DFT results

Calculations on RuRh2 [No. 139] with r2SCAN+SOC yield a density of states within about 0.2 eV of the Fermi level of 0.930 states/eV per atom and a mean Fermi velocity of 5.659 10⁵ m/s.

Calculations on FePt2Ni2 [No. 160] with PBEsol+DMFT yield a largest lasting moment of a d shell in the paramagnet of 2.637 μB and a largest instantaneous moment of a d shell of 2.847 μB.

Calculations on a neutral Cl self-interstitial in CsClF2 [No. 12] (32-atom supercell) with PBE0 (remark: doubtful) yield a calculated widest gap near the Fermi level of 3.266 eV.

With DFT-r2SCAN, we obtain for CsVSe2 [No. 15] a volume of 35 Å³ per atom.